Simulation summary

MACE-MPA-0 (machine-learned potential) gives a neutral Fe vacancy defect (VFe) in KFe2As2 (space group No. 139) (25-atom cell, from the pure elements) a formation energy of 0.66 eV.